DFT results

Mn2CoAl (F-43m), Zr substituting for Mn (next to 4 Co and 4 Mn), 1 in 16 / r2SCAN+rVV10 / net spin magnetic moment per cell 61 μB / maximum local spin moment 3.735 μB
hexagonal delafossite CuScO2, substitutional Fe impurity at the Cu site, 1 out of 8 / PBEsol / net spin magnetic moment per cell 3 μB / maximum local spin moment 2.633 μB
Li4NpO5 (I4/m), neutral O vacancy (next to 4 Li and 2 Np), 30-atom cell / PBEsol / net spin magnetic moment per cell 5 μB / maximum local spin moment 1.347 μB
TaSnO3 (C2, #5), substitutional Ga impurity at the Sn site (site 2 of 2), 1 out of 6 / HSE06 (remark: doubtful) / net spin magnetic moment per cell 0.250 μB / maximum local spin moment 0.031 μB
LiH2OCl (Pmma, #51), substitutional N impurity at the O site, 1 out of 8 / PBEsol+D3(BJ) / net spin magnetic moment per cell 1 μB / maximum local spin moment 0.751 μB
ZnRb2AsH (P2_1/m, #11), neutral Rb vacancy (17-fold site), supercell of 30 atoms / PBEsol / net spin magnetic moment per cell 1 μB / maximum local spin moment 0.097 μB
K2TlInO4 (P2/m), neutral Tl vacancy, 32-atom cell / r2SCAN+D3(BJ)-ATM / net spin magnetic moment per cell 3 μB / maximum local spin moment 0.479 μB
TiHf2SiC4 (P3m1, #156), substitutional Sc impurity at the Ti site, 1 out of 4 / MS-B86bl / net spin magnetic moment per cell 0.991 μB / maximum local spin moment 0.118 μB
SnCdGe2O7 (Imma, #74), substitutional Cu impurity at the Cd site, 1 out of 4 / optB88-vdW / net spin magnetic moment per cell 1 μB / maximum local spin moment 0.552 μB
silicon(IV) sulfide (P2_1/c, #14), substitutional In impurity at the Si site, doped with 6.25% indium / r2SCAN / net spin magnetic moment per cell 0.999 μB / maximum local spin moment 0.167 μB
GaCo2AgF8 (Cmmm, #65), neutral Ga on the Co site, supercell of 24 atoms / r2SCAN (remark: not the ground state) / net spin magnetic moment per cell 8.074 μB / maximum local spin moment 2.624 μB
NaHClBr (Cm, #8), substitutional Te impurity at the Br site, 1 out of 9 / r2SCAN / net spin magnetic moment per cell 1 μB / maximum local spin moment 0.378 μB
Sr4PSbI2 (P2/m, #10), substitutional Sn impurity at the Sb site, 1 out of 4 / PBEsol / net spin magnetic moment per cell 1 μB / maximum local spin moment 0.341 μB
zirconium triselenide (P2_1/m, #11), substitutional Fe impurity at the Zr site, 1 out of 8 / r2SCAN+rVV10 / net spin magnetic moment per cell 4 μB / maximum local spin moment 3.443 μB
NaAgMnTe2 (P3m1), As substituting for Te (next to 1 Ag and 3 Mn), 1 in 12 / LDA (remark: not the ground state) / net spin magnetic moment per cell 29 μB / maximum local spin moment 4.645 μB
wolframite InTaO4 (P2/c), Pt substituting for Ta, 25% Pt / r2SCAN+D3(BJ)-ATM / net spin magnetic moment per cell 1 μB / maximum local spin moment 0.326 μB
Hf3ZrS7Se (P3m1), neutral S vacancy (site 3 of 7), 36-atom cell / EV93 (remark: doubtful: the moment doesn't fit the electron count, so bands are partly filled on this k-mesh) / net spin magnetic moment per cell 1.889 μB / maximum local spin moment 0.389 μB
AlInCdSe4 (I-4, #82), substitutional P impurity at the Se site, 1 out of 20 / GAM / net spin magnetic moment per cell 0.999 μB / maximum local spin moment 0.380 μB
ordered Ga0.4Al0.6N (R3m, #160), neutral Ga vacancy (site 1 of 2), supercell of 40 atoms / r2SCAN / net spin magnetic moment per cell 3 μB / maximum local spin moment 0.617 μB
ScSH (P-6m2), Cd substituting for Sc, 1 in 8 / LDA (remark: doubtful) / net spin magnetic moment per cell 0.184 μB / maximum local spin moment 0.011 μB
thallium trichlorostannate (R-3, #148), neutral Tl vacancy, supercell of 30 atoms / LDA / net spin magnetic moment per cell 0.999 μB / maximum local spin moment 0.325 μB
hafnium trisulphide (P2_1/m, #11), substitutional Y impurity at the Hf site, 1 out of 8 / r2SCAN+D3(BJ) / net spin magnetic moment per cell 1 μB / maximum local spin moment 0.069 μB
sodium hexachloromolybdate(III) (P-31c, #163), neutral Na vacancy (site 2 of 2), supercell of 40 atoms / PBEsol / net spin magnetic moment per cell 11 μB / maximum local spin moment 2.136 μB
BaCaSn2O6 (Pmn21), N substituting for O (site 1 of 4), 1 in 24 / r2SCAN / net spin magnetic moment per cell 1 μB / maximum local spin moment 0.741 μB
Al2InP3 (R3, #146), substitutional Pb impurity at the Al site (site 1 of 2), 1 out of 16 / Hartree-Fock / net spin magnetic moment per cell 1 μB / maximum local spin moment 0.211 μB
Ti5Cr2C2N5 (R3m), Pb substituting for Ti (site 3 of 5), 20% Pb / HSE12 / net spin magnetic moment per cell 5.449 μB / maximum local spin moment 2.568 μB
ZnCaO2 (Pnma, #62), neutral Ca vacancy, supercell of 32 atoms / r2SCAN+D3(BJ)-ATM / net spin magnetic moment per cell 2 μB / maximum local spin moment 0.178 μB
ordered Hf0.25Zr0.5Ti0.25S2 (P-3m1, #164), substitutional P impurity at the S site (site 1 of 4), 1 out of 24 / r2SCAN+D3(BJ) (remark: doubtful) / net spin magnetic moment per cell 0.125 μB / maximum local spin moment 0.041 μB
Cr2Ba3S6 (R-3c, #167), substitutional La impurity at the Ba site, 1 out of 12 / PBEsol (remark: not the ground state; doubtful: the moment doesn't fit the electron count, so bands are partly filled on this k-mesh) / net spin magnetic moment per cell 24.86 μB / maximum local spin moment 3.308 μB
nickel tantalate (P4_2/mnm, #136), substitutional Cd impurity at the Ta site, 1 out of 8 / PBEsol / net spin magnetic moment per cell 5 μB / maximum local spin moment 1.285 μB
SrMgSe2 (R-3m), La substituting for Sr, 1 in 7 / PBEsol (remark: doubtful) / net spin magnetic moment per cell 0.331 μB / maximum local spin moment 0.064 μB
tin oxalate (C2/c, #15), substitutional As impurity at the Sn site, 1 out of 6 / LDA / net spin magnetic moment per cell 1 μB / maximum local spin moment 0.143 μB